DFT results

According to HSE06 (partly with r²SCAN force constants) + T-matrix and Boltzmann transport, a N-for-P substitution in zinc-blende InP (neutral, 1e20 defects/cm³) (remark: the same calculation in r2SCAN missed its lab check) has a lattice thermal conductivity κ_L at room temperature for a boundary mean free path of 20 nm of 4.25 W/(m·K), a lattice thermal conductivity κ_L at room temperature for a boundary mean free path of 100 nm of 10.8 W/(m·K) and a lattice thermal conductivity κ_L at room temperature for a boundary mean free path of 1000 nm of 26.3 W/(m·K).

At the PBEsol level, adsorbed O* on the (111) facet of Pt (space group #225) (unreconstructed, with the B step (close-packed, with a triangular microfacet), on the vicinal (332) surface with terraces 12.8 Å wide, one O per 8.3 Å of step) (remark: not checked against measurements) shows a step binding energy (most stable step site vs. most stable terrace site, positive if the step is favored) of 0.27 eV, a ΔE_step per unit step length (O, terrace → step) of -32 meV/Å, a log10 of the step-to-terrace site occupancy ratio (most stable site of each, dilute Boltzmann estimate at 25 °C) of 4.5, a log10 of the step-to-terrace site occupancy ratio (most stable site of each, dilute Boltzmann estimate at 200 °C) of 2.9 and a log10 of the step-to-terrace site occupancy ratio (most stable site of each, dilute Boltzmann estimate at 400 °C) of 2.0.

At the r²SCAN+rVV10 level, CH4 adsorbed on hydroxylated monoclinic HfO2(-111), with 2.3 terminal OH, 2.3 bridging OH and 2.3 H2O per nm² (coverage 0.76 per nm², intact) shows a Q_Bader(adsorbate), net of 0.00 e and a vacuum level shift upon adsorption of -0.09 eV.

According to r²SCAN+rVV10, the reaction MoCl5 → MoCl4* + Cl* at a full inhibitor layer of 1,2,4-triazole (bound by triazole → C2H3N3*; 2.7 per nm²) on bare W(110) (1.48 nm² cell) (remark: an unconfirmed saddle; the inhibitors move aside, over an unknown barrier) has a Bader partial charge on the reacting Mo atom in the transition-state structure of 1.18 e and a Bader partial charge on the reacting Cl atom in the transition-state structure of -0.62 e.